Calculated properties

ordered AlAs$_{0.25}$Sb$_{0.75}$ (0 1 0) (space group Cm) (slab thickness = 6.4 Å) was studied in SevenNet-0 (machine-learned potential), where its surface energy equals 0.44 J/m2.
Al2 Ga1 Li3 O6 (0 1 0) (space group C2/m) (slab thickness = 4.3 Å) was studied in PET-OMat-S+D3(BJ) (machine-learned potential), where its surface energy equals 2.52 J/m2.
Within LDA, Cs2 F6 Mo1 Tl1 (1 1 0) (space group Fm$\bar{3}$m) (slab thickness = 10.1 Å) (remark: doubtful: it includes the strain energy of another functional's geometry) is found to have a surface energy of 0.37 J/m2.
The (0 0 1) facet of ferruccite (NaBF$_4$) (space group Cmcm) (slab thickness = 10.4 Å) was studied in PBEsol (remark: doubtful: it includes the strain energy of another functional's geometry), where its surface energy equals 0.12 J/m2.
Within MEAM (force field), Co1 Fe4 (1 1 0) (space group I4/m) (slab thickness = 4.5 Å) is found to have a surface energy of 2.49 J/m2.
Within PBE, the (010) surface of Cu2InAlO4 (space group C2/m) (4.6 Å film) (remark: doubtful: it includes the strain energy of another functional's geometry) is found to have a surface energy of 0.90 J/m2.
The (100) surface of HfZr5Au2Ag (space group Fmm2) (9.2 Å film) was studied in LDA (remark: doubtful: it includes the strain energy of another functional's geometry), where its surface energy equals 2.12 J/m2.
Within PET-OMat-S (machine-learned potential), Al2 Ga1 In2 Sb5 (11$\bar{2}$0) (space group R3m) (slab thickness = 9.0 Å) is found to have a surface energy of 0.41 J/m2.
The (100) surface of NbTi (space group Cmmm) (4.8 Å film) was studied in PBEsol, where its surface energy equals 2.10 J/m2.
ordered W$_{0.25}$Mo$_{0.75}$ (0001) (space group R$\bar{3}$m) (slab thickness = 3.6 Å) was studied in MACE-MPA-0 (machine-learned potential), where its surface energy equals 3.09 J/m2.
NiAs-type PtSn (10$\bar{1}$0) (space group P6$_3$/mmc) (slab thickness = 7.1 Å) was studied in PBEsol, where its surface energy equals 1.10 J/m2.
Al4 Cu1 Ir1 (1 0 0) (space group I422) (slab thickness = 6.0 Å) was studied in PET-MAD-S 1.6 (machine-learned potential), where its surface energy equals 1.77 J/m2.
Within rSCAN, θ-CuGa$_2$ (0 0 1) (space group P4/mmm) (slab thickness = 17.3 Å) (remark: doubtful: it includes the strain energy of another functional's geometry) is found to have a surface energy of 1.08 J/m2.
Within PET-OMAD-S (machine-learned potential), Hg1 Se1 Te1 Zn1 (11$\bar{2}$0) (space group R3m) (slab thickness = 8.5 Å) is found to have a surface energy of 0.11 J/m2.
B20 CoGe (0 0 1) (space group P2$_1$3) (slab thickness = 11.6 Å) was studied in SevenNet-0 (machine-learned potential), where its surface energy equals 0.93 J/m2.
Within PBEsol, Ga1 O4 P1 (1 0 0) (space group I$\bar{4}$) (slab thickness = 4.9 Å) is found to have a surface energy of 0.90 J/m2.